Computed values

| Crystal | Space group | System | Theory | Static dielectric constant used in AMSET | Effective phonon energy for polar optical scattering [meV] |
|---|---|---|---|---|---|
| Sr5Cu2O8 | I4/mmm | - | phonons at Γ and the response to a field (r2SCAN+U) | 13.9 | 44 |
| zinc-blende indium(III) phosphide | - | temperature: 600, bands: hse06, carriers: holes, doping: 19 | phonons at Γ and the response to a field (r2SCAN) | 12.7 | 42 |
| rhombohedral MgSb$_2$Te$_4$ | R$\bar{3}$m | - | phonons at Γ and the response to a field (r2SCAN+rVV10) | 72.2 | 19 |
| inverse spinel magnesium indate | Imma | - | phonons at Γ and the response to a field (r2SCAN) | 10.1 | 66 |
| rhombohedral ZnNa$_4$P$_2$ | R$\bar{3}$m | - | phonons at Γ and the response to a field (r2SCAN+rVV10) | 8.4 | 30 |
| monoclinic WZn$_2$O$_4$ | C2/c | - | phonons at Γ and the response to a field (r2SCAN+U) | 19.6 | 42 |
| monoclinic Sc$_2$GeTe$_4$ | C2/m | - | phonons at Γ and the response to a field (r2SCAN+rVV10) | 47.9 | 20 |
| rhombohedral Sn$_2$Rb$_2$O$_3$ | R$\bar{3}$m | - | phonons at Γ and the response to a field (r2SCAN) | 9.0 | 34 |
| Cu2ZnIn2S5 | Cm | - | phonons at Γ and the response to a field (r2SCAN) | 11.2 | 34 |
| tetragonal Zn$_2$OS | I$\bar{4}$2d | - | phonons at Γ and the response to a field (r2SCAN) | 9.6 | 55 |
| monoclinic AsS$_2$ | P2$_1$ | - | phonons at Γ and the response to a field (r2SCAN+rVV10) | 10.3 | 26 |
| monoclinic PS$_2$ | P2$_1$ | - | phonons at Γ and the response to a field (r2SCAN+rVV10) | 7.3 | 26 |
| tetragonal CdMgGe$_2$P$_4$ | I$\bar{4}$ | temperature: 600, carriers: electrons, doping: 19 | phonons at Γ and the response to a field (r2SCAN+rVV10) | 11.7 | 44 |
| rhombohedral BiScB$_2$O$_6$ | R$\bar{3}$ | - | phonons at Γ and the response to a field (r2SCAN+rVV10) | 19.0 | 53 |
| tetragonal Ba$_5$OS$_4$ | I4 | - | phonons at Γ and the response to a field (r2SCAN) | 28.2 | 28 |
| monoclinic AlGaCu$_2$Se$_2$S$_2$ | C2 | - | phonons at Γ and the response to a field (r2SCAN) | 9.5 | 39 |
| rhombohedral Bi$_2$GeTe$_4$ | R$\bar{3}$m | - | phonons at Γ and the response to a field (r2SCAN+rVV10) | 419.4 | 16 |
| rhombohedral Ag$_3$K$_2$CsAs$_2$ | R$\bar{3}$m | - | phonons at Γ and the response to a field (r2SCAN+rVV10) | 10.9 | 15 |
| tetragonal GaCu$_2$BS$_4$ | I$\bar{4}$ | temperature: 600, bands: hse06, carriers: holes, doping: 19 | phonons at Γ and the response to a field (r2SCAN+rVV10) | 9.5 | 43 |
| Ag2SnCl6 | R-3 | - | phonons at Γ and the response to a field (r2SCAN+rVV10) | 6.2 | 22 |
| Cd2Sn2AsP3 | C2 | - | phonons at Γ and the response to a field (r2SCAN+rVV10) | 14.1 | 35 |
| tetragonal TaRhO$_4$ | I4$_1$md | - | phonons at Γ and the response to a field (r2SCAN) | 25.3 | 51 |
| tetragonal lithium indate | - | - | phonons at Γ and the response to a field (r2SCAN) | 21.8 | 63 |
| stannite InZn$_2$CuS$_4$ | I$\bar{4}$2m | - | phonons at Γ and the response to a field (r2SCAN+rVV10) | 9.4 | 38 |
| rhombohedral IGZO | R3m | - | phonons at Γ and the response to a field (r2SCAN) | 10.7 | 69 |
| KAlH2 | Cmcm | - | phonons at Γ and the response to a field (r2SCAN) | 8.0 | 32 |
| monoclinic In$_2$BaAs$_2$ | P2/m | - | phonons at Γ and the response to a field (r2SCAN) | 19.7 | 19 |
| chalcopyrite magnesium silicon arsenide | - | - | phonons at Γ and the response to a field (r2SCAN) | 10.8 | 44 |
| orthorhombic perovskite bismuth indate | Pna2$_1$ | - | phonons at Γ and the response to a field (r2SCAN) | 44.5 | 54 |
| rhombohedral LiGe$_3$SbTe$_5$ | R3m | - | phonons at Γ and the response to a field (r2SCAN+rVV10) | 191.9 | 21 |
| AgGaSnSe4 | I-4 | - | phonons at Γ and the response to a field (r2SCAN+rVV10) | 10.5 | 21 |
| cubic Cd$_4$TeSe$_3$ | P$\bar{4}$3m | - | phonons at Γ and the response to a field (r2SCAN+rVV10) | 10.2 | 24 |